Formula	Space group	Case	Functional	Result
orthorhombic HfZrN	Pmn2₁	(130) surface	r2SCAN	work function Φ 3.25 eV
TiRh2Cu	P4/mmm	(111) surface	the study of adsorption in the RPA (on RPBE's orbitals and structures)	E_top − E_other for CO (RPA, most favorable other site) 0.09 eV
rhombohedral Sr₃Lu₄O₉	R-3	-	HSE06	theoretical minimum direct band gap 4.72 eV
orthorhombic Na₂Y(CO₃)F₃	Pbca	-	r2SCAN+rVV10	enthalpy of formation -2.99 eV per atom